Simulation summary

ScFe2Ga4 (I4/mmm), at 4 GPa | PBEsol+DMFT | highest long-lived on-site d-electron moment in the paramagnetic (PM) phase: 1.223 μ_B | largest instantaneous d-shell magnetic moment: 2.043 μ_B | quasiparticle mass enhancement: 2.997
Y-Ga compound Y<sub>2</sub>Ga<sub>3</sub> (No. 63) | HSE06 hybrid DFT | E<sub>f</sub>: -0.77 eV/atom
Co3Si (P63/mmc), -3% uniaxial strain along [1-100] | MACE-MPA-0 (machine-learned potential) | elastic strain energy: 6.127 meV/atom | σ (uniaxial, tension positive): -5.981 GPa
KScC2O6 (R-3, no. 148) | HSE06 hybrid DFT | calculated energy gap: 5.79 eV